Simulation summary

amorphous SiO2 with 4.1 OH per nm², band of the Si-O stretch of OH bonded to Si (mixed with the motion of the slab's own bonds; 4 modes per cell) at the reacting site before the step O-H* + Hf(NEtMe)4 → O-Hf(NEtMe)3* + HNEtMe, 1.5 nm² cell by rev-vdW-DF2 (remark: such values missed their lab check in r2SCAN+rVV10; one small patch, and a learned potential made the glass) => harmonic freq. (intensity-weighted avg.) 935 cm^-1
conversion of adsorbed TiI4 and adsorbed SiI3 into adsorbed TiI3 and adsorbed SiI4 on Si-terminated C54-TiSi2(111) by harmonic transition-state theory on r2SCAN+rVV10//rev-vdW-DF2 (remark: the same calculation in rev-vdW-DF2 missed its lab check on barriers; close to its periodic image, so may depend on the cell's size) => log10 of the site-normalized forward rate constant in s⁻¹ at unit coverages, 200 °C 4.5, log10 of the site-normalized forward rate constant in s⁻¹ at unit coverages, 300 °C 5.9, log10 of the site-normalized forward rate constant in s⁻¹ at unit coverages, 400 °C 6.9, log10 of the reverse reaction rate per site in s⁻¹ at unit coverages and 300 °C 9.9
Ca2Cu2Ga (space group Immm), r2SCAN structure, axes a < b < c by LAK => specific Sharvin conductance, (001) plane 0.223 ×10¹⁵ S/m², specific Sharvin conductance, (100) plane 0.554 ×10¹⁵ S/m², specific Sharvin conductance, (010) plane 0.441 ×10¹⁵ S/m², specific Sharvin conductance, (110) plane 0.563 ×10¹⁵ S/m², specific Sharvin conductance, (101) plane 0.530 ×10¹⁵ S/m², specific Sharvin conductance, (011) plane 0.395 ×10¹⁵ S/m²
gas-phase reaction Si(NEt2)(OMe)3 → Si(NEt2)(OMe)2 + OMe by a collision-limit estimate on PBE0-D3(BJ) (remark: not checked against measurements) => log10 of an upper bound on the high-pressure rate constant in s⁻¹ at 200 °C -33.5, log10 of an upper bound on the high-pressure rate constant in s⁻¹ at 300 °C -24.2, log10 of an upper bound on the high-pressure rate constant in s⁻¹ at 400 °C -17.7
isolated neutral Co–Pd atom pair, lowest electronic state found, head-on collision, by centre-of-mass energy by scalar-relativistic ωB97M-V (remark: not checked against measurements) => r_min at 1000 eV 0.605 angstrom, r_min at 3000 eV 0.431 angstrom
clean (001) surface of silicon with 2×1 periodicity, reaction GeH4(g) → GeH3* + H* (dissociative adsorption) at the two atoms of one dimer (bare Si and bare Si), 2.36 nm² cell by transition-state theory on r2SCAN+rVV10 (remark: this method missed its lab check on barriers) => log10 of the reaction rate per free site in s⁻¹ from the gas at 1 Torr and 400 °C 3.4, log10 of the reaction rate per free site in s⁻¹ from the gas at 1 Torr and 600 °C 3.3, log10 of the reaction rate per free site in s⁻¹ from the gas at 1 Torr and 800 °C 3.3, log10 of the reaction rate per free site in s⁻¹ from the gas at 1 Torr and 1000 °C 3.3, log10 k (s⁻¹) for barrier crossing from the adsorbed state, 400 °C 9.9, log10 k (s⁻¹) for barrier crossing from the adsorbed state, 600 °C 10.4
layered hexagonal (held flat) Al0.75Sc0.25N with B on 8.33% of the cation sites, clamped to the wurtzite phase's (0001) plane at -1% biaxial strain, one quasi-random Al32Sc12B4N48 cell by PBEsol (remark: not checked against measurements) => unit-cell dimension a 3.179 angstrom, cell parameter c 4.587 angstrom
gaseous IrCp(OH2), name: aqua(cyclopentadienyl)iridium by B2GP-PLYP-D3(BJ)//ωB97X-D3(BJ) (remark: not checked against measurements; a ground state's spin is unsure) => ionisation energy (vertical) 5.84 eV, ionization energy (adiabatic) 5.58 eV, vertical electron affinity EA_v 0.24 eV, AEA (anion consists of loosely bound fragments) 0.69 eV